Formula & Space group & System & Functional & Remark & Result \\
\hline
Ba2Cd2O2SeTe & P3m1 & - & r2SCAN+D3(BJ) & - & direction-averaged hole mass m$_h$ (harmonic mean) 0.390 m_0 \\
AgAlS$_2$ & C2, monoclinic & - & LDA & doubtful: it includes the strain energy of another functional's geometry & E$_{form}$ -0.75 eV atom⁻¹ \\
LaYV$_2$O$_8$ & I$\bar{4}$m2, tetragonal & - & PBEsol & - & calculated bandgap 2.94 eV \\
ScSiSe$_3$ & R$\bar{3}$, rhombohedral & - & r2SCAN+D3(BJ) & - & lattice parameter a 6.482 Å; length of lattice vector c 19.93 Å; theoretical density 4.257 g/cm3; mean distance to the closest neighbouring atom 2.366 Å; average distance d$_{avg}$ from Si to the 4 nearest atoms 2.273 Å \\
RbGaTe2 & I4/mcm & - & PBEsol & - & E$_{form}$ -0.67 eV atom⁻¹ \\
AuGe$_2$SiP$_4$ & Fmm2, orthorhombic & - & MS2 & doubtful: the cell's symmetry or starting geometry may have kept it from a lower structure & electronic DOS in a window of about ±0.2 eV centered on the Fermi energy 0.301 states/eV per atom \\
Ca$_2$ScNbO$_6$ & R$\bar{3}$, rhombohedral & on the lattice of Sr2ScNbO6 & PBEsol & without LO-TO splitting & highest-frequency Γ mode without LO–TO splitting 749 1/cm \\
BaCdSe2 & P63/mmc & - & r2SCAN & - & direction-averaged hole mass m$_h$ (harmonic mean) 0.397 m_0 \\
BaTiF$_6$ & Fm$\bar{3}$m, cubic & - & SCAN+rVV10 & - & E$_{form}$ -3.92 eV atom⁻¹ \\
InGa$_2$TeSe$_2$ & P3m1, trigonal & +3.6% biaxial strain in the (0001) plane, other dimensions held & MACE-MPA-0+D3(BJ) (machine-learned potential) & - & energy relative to the unstrained structure 19.67 meV per atom; avg. in-plane stress (+ = tension) 2.874 GPa \\
CsGeSbI$_6$ & P312, trigonal & - & PBEsol & doubtful & direction-averaged hole mass m$_h$ (harmonic mean) 3.459 m_0 \\
SrRuRhSi$_2$ & I$\bar{4}$m2, tetragonal & - & AM05 & - & electronic DOS in a window of about ±0.2 eV centered on the Fermi energy 0.447 states/eV per atom \\